Cs₂PbO₃ [Cmcm, no. 63], neutral v_{O} center (3-fold site), supercell of 36 atoms; DFT-PBEsol; mean radial shift ⟨Δr⟩ of the defect's first neighbours (negative if inward) -0.223 Å; maximum host-atom displacement Δr_max 0.447 Å
Ge2PbC3 [P3m1], neutral C vacancy (site 2 of 3), 24-atom cell; DFT-r2SCAN; mean radial shift ⟨Δr⟩ of the defect's first neighbours (negative if inward) 0.180 Å; maximum host-atom displacement Δr_max 0.180 Å